DFT results

When H interstitial near the GeO$_{2}$–Ge(001) interface (0.1 Å into the Ge from interface 2, bonded to 1 O at charge +1, bonded to 1 O at charge -1, Fermi level at the VBM of Ge, against H2 molecules) is calculated with HSE06 (remark: one site in one model; the H stays a proton, with its electrons on the stack's own atoms; not checked against measurements), the formation energy (charge 0) is 0.85 eV and the formation energy (charge -1) is 1.00 eV.